DFT results

| Compound | Symmetry | Case | Theory | Result |
|---|---|---|---|---|
| LaPtRh2O6 | Cmmm, #65 | - | r2SCAN meta-GGA | average volume per atom 12.3 Å³ per atom |
| PdPo (11-22) | P6_3/mmc, #194 | - | r2SCAN meta-GGA | WF 4.38 eV |
| LaGdCuTiO6 | P21 | - | r²SCAN+U | formation energy per atom -3.10 eV atom⁻¹ |
| In3AsP2 (100) | Imm2, #44 | - | r2SCAN meta-GGA | ionization potential 5.30 eV |
| ZnBeTe2 | I-42d, #122 | - | HSE06 hybrid DFT | theoretical direct gap E_g^dir 2.83 eV |
| Ag4CuI5 | P-1, #2 | - | r²SCAN+rVV10 | bulk modulus K 19 GPa |
| Cr3(P2O7)2 | P-1, #2 | - | r²SCAN+U | density 3.54 g/cm3; energy relative to competing phases 6 meV/atom |
| Sn4AsSe3 | R-3m | - | DFT (PBEsol) | bulk modulus K 60 GPa |
| PbTi2GeW2O12 | Pc, #7 | - | r2SCAN meta-GGA | formation energy per atom -2.44 eV atom⁻¹ |
| Gd5Ru2O12 | C2/m, #12 | - | r2SCAN meta-GGA | formation energy per atom -2.93 eV atom⁻¹ |
| SrO2 | C2/c, #15 | - | r²SCAN+rVV10 | G 24 GPa; Young's modulus 63 GPa |
| Tl3InTe4 | I-42m, #121 | temperature: 600, bands: hse06, doping: 20 | Boltzmann transport at a constant relaxation time (r²SCAN's bands fitted to HSE06's, with spin-orbit coupling) | n-type Seebeck coefficient S (CRTA, n = 10²⁰ cm⁻³, T = 600 K) -123 μV/K; transport effective mass of electrons for n = 10²⁰ cm⁻³ at 600 K 0.22 m_e; complexity factor N_v*K* at an electron doping level of 10²⁰ cm⁻³ and T = 600 K 3.4; (S²σ)_max for electron doping (CRTA, τ = 10 fs, T = 600 K) 19.6 μW/(cm K²); peak thermoelectric power factor (PF) for electrons along the most favorable axis at 600 K with a constant relaxation time of 10 fs 26.7 μW/(cm K²); thermoelectric power factor (PF) anisotropy ratio, best/worst axis, with electron doping optimized for the best axis (T = 600 K) 1.6 |
| beta-MnS (110) | F-43m, #216 | - | r2SCAN meta-GGA | E_surf 0.65 J m⁻² |
| ordered Hg0.5Cd0.5Te | I-42d, #122 | temperature: 300, mass of: Hg, mass: 112.4 | Boltzmann equation in r²SCAN, with Hg's mass set to 112.4 | average lattice thermal conductivity at room temperature (BTE, r2SCAN) with the atomic mass of one element changed 1.27 W m⁻¹ K⁻¹; largest eigenvalue of κ_lat (r2SCAN, phonon BTE, T = 300 K, one element's mass altered) 1.40 W m⁻¹ K⁻¹; κ_lat along the lowest-conductivity axis (T = 300 K, BTE, r²SCAN, mass of one atomic species changed) 1.21 W m⁻¹ K⁻¹; κ_L,max/κ_L,min at room temperature (r²SCAN, BTE, mass of one element modified) 1.16; isotopically pure average lattice thermal conductivity at room temperature (r2SCAN, BTE, one element's mass changed) 1.27 W m⁻¹ K⁻¹; mean phonon Γ/ω at room temperature (r2SCAN BTE, atomic mass of one species altered) 6.18 % |
| Na2Pt3Sb2O12 (0001) | P-1, #2 | - | r²SCAN+rVV10 | ionization potential 6.49 eV |
| Au3In2Ga | Cmcm, #63 | - | r2SCAN meta-GGA | formation energy per atom -0.25 eV atom⁻¹ |